[RPBE ΔSCF on r²SCAN+rVV10 geometries] bare, unpassivated (100) TiN, surface Ti atom (bonded to 5 N, and to F of the adsorbate; 0.1 Å below the adsorbate-free surface's top heavy atom; one of 4 alike) beside intact adsorbed TaF5, coverage 0.86 per nm² (remark: its lab check passed, but had no case like this): XPS chemical shift of Ti 2p3/2 from the substrate component = 0.09 eV
[HSE06 ΔSCF on r²SCAN+rVV10 geometries] bare anatase TiO2(101), surface Ti atom (bonded to H and 5 O; 0.7 Å below the adsorbate-free surface's top heavy atom) beside the adsorbed product of the step SiH3* → SiH2* + H* (earlier: SiH3(NiPr2) dissociates at its bond to NiPr2), coverage 0.86 per nm² (remark: its lab check passed, but had no case like this; the product may have lower forms; less sure, as electrons probably drifted into a level that the hole pulls down; less sure for a transition metal in a compound): XPS chemical shift of Ti 2p3/2 from the substrate component = -0.91 eV